r²SCAN-D4//PBE0-D3(BJ) run on gas-phase reaction Ru(hfac)3 + H2O → Ru(OH)(hfac)2 + Hhfac, hfac: hexafluoroacetylacetonato (remark: not checked against measurements; the saddle lies below the separated products; a lower saddle may have been missed; the barrier from the reactants' complex may be much higher) finished: ΔH‡ (298 K), one step, relative to separated reactants = 108.4 kJ/mol
transition-state theory on rev-vdW-DF2//r²SCAN+rVV10 run on Ru(0001), with a quarter layer of O in hcp hollows (2×2), reaction Hf(NMe2)4 → Hf(NMe2)3* + NMe2* (Hf(NMe2)4 = tetrakis(dimethylamido)hafnium), 1.01 nm² cell, gas at 10 Pa (remark: this method missed its lab check on sticking probabilities; crowded by its periodic images; the saddle may be that of another motion) finished: log k (base 10, k in s⁻¹) for the surface reaction from the adsorbed state at 250 °C = 10.2
DFT-r2SCAN run on Os (space group P63/mmc), substitutional Co (CoOs) finished: QTAIM atomic charge q(Co) = 0.28 e, magnetic moment on the Co atom = 1.26 Bohr magnetons, relaxation volume ΔV_rel = -2.8 Å3, nearest Co–Os separation = 2.66 angstrom
RPBE//r²SCAN+rVV10 run on Si0.5Ge0.5(100)-(2×1), with one H on each dimer atom, etch step (*Ge)(*GeH)(*Si)SiH + HCl(g) → (*Ge)(*GeH)(*Si)SiCl + H2(g) (HCl replacing H), at a site where one Si atom starts bonded to H at 1.49, Si at 2.36, Ge at 2.40, Ge at 2.45 Å, 1.22 nm² cell (remark: r2SCAN+rVV10 missed its lab check on barriers; one random arrangement of the alloy) finished: barrier height measured from the adsorbed state = 1.36 eV, energy of the TS referenced to the separated reactants = 1.51 eV, E_a,rev (from the adsorbed products) = 2.16 eV, overall activation barrier including product desorption (maximum energy increase from any state to a subsequent one) = 1.51 eV
B2GP-PLYP-D3(BJ)//ωB97X-D3(BJ) run on the gas-phase dissociative ionization e⁻ + Rh(hfac)(C2H4)2 → Rh(C2H4)2⁺ + hfac + 2 e⁻, hfac: hexafluoroacetylacetonato (remark: not checked against measurements; a ground state's spin is unsure) finished: thermodynamic threshold energy at 0 K = 11.24 eV
rev-vdW-DF2 run on NH* dissociation to H* and N* on the Rh(211) surface (remark: this method missed its lab check) finished: forward barrier E_a,fwd, referenced to the adsorbed reactant = 1.06 eV
ωB97M-V//ωB97X-D3(BJ) run on gaseous Co(CO)(NO)(N2), name: carbonyl(dinitrogen)(nitrosyl)cobalt (remark: not checked against measurements; the double hybrid and the other functionals disagree; spin-contaminated) finished: adiabatic electron affinity (AEA) = 1.20 eV, vertical detachment energy of the anion = 1.56 eV
r²SCAN with HSE06 band edges run on CuAu-ordered AlGaAs2 (space group P-4m2), Ta atom occupying a Ga lattice site (TaGa), alloy with ordered site occupancies, growth conditions best suited to forming the defect, μ_Ta − μ_Ta(elemental) = -0.93 eV, μ_Ga − μ_Ga(elemental) = -0.57 eV (remark: not converged with the cell's size; not checked against measurements) finished: formation energy at the VBM for charge state -1 = 4.77 eV
r²SCAN-D4//ωB97X-D3(BJ) run on electron-attachment-induced fragmentation of vapor-phase SnCl3 into SnCl2⁻ and neutral Cl (remark: not checked against measurements) finished: thermodynamic threshold energy at 0 K = 0.36 eV
DFT-r2SCAN run on amorphous In2O3 (a-In2O3), O atom (bonded to 4 In at 2.09 to 2.18 Å), melt-quench model no. 4, without defects (remark: such values missed their lab check; a learned potential made the glass) finished: oxygen-17 quadrupolar coupling C_Q = -2.16 MHz, quadrupole asymmetry parameter η = 0.61
ωB97X-D3(BJ) run on gaseous CoCp(CO)(PH3), name: carbonyl(cyclopentadienyl)(phosphine)cobalt finished: min. Co-C distance (centre to ligand) = 1.729 angstrom, max. central atom-ligand distance d(Co-C) = 2.111 angstrom, d(Co–P) = 2.100 angstrom, C–Co–Cg angle (Cg = Cp ring centroid) = 136 deg, C–Co–P angle = 93 deg, Cp–Co–P bond angle = 132 deg
DFT-HSE06 run on α-quartz SiO2 (space group P3221), interstitial H complexed with a C atom occupying an O lattice site (H_i–C_O), most stable geometry for each charge state (remark: the supercell may bias an open shell's anisotropy; not checked against measurements) finished: defect level E(0/-1) − E_v, hydrostatic strain with ΔV/V₀ = -1.5% = 5.142 eV, defect level E(0/-1) − E_v, hydrostatic strain with ΔV/V₀ = +1.5% = 5.119 eV, CTL (0/-1) referenced to the valence band edge, -2% in-plane biaxial strain on (001) = 5.177 eV, CTL (0/-1) referenced to the valence band edge, +2% in-plane biaxial strain on (001) = 5.061 eV, thermodynamic transition level (0/-1) relative to the valence band maximum, uniaxial stress along [100] giving -1% strain, energetically preferred orientation = 5.150 eV, thermodynamic transition level (0/-1) relative to the valence band maximum, uniaxial stress along [100] giving +1% strain, energetically preferred orientation = 5.110 eV